Within PBEsol, a (010)-oriented CuPt<sub>2</sub>Co<sub>2</sub> surface (Imm2, #44) (7.2 Å film) is found to have a work function of 5.14 eV. A neutral arsenic-site vacancy (site 6 of 7) in Ga<sub>6</sub>InAs<sub>7</sub> (R3m, #160) (42-atom cell, from the pure elements) was studied in PBEsol (remark: doubtful: it relaxed to a cell whose proportions differ from the given one's by over 8%), where its formation energy equals 2.93 eV.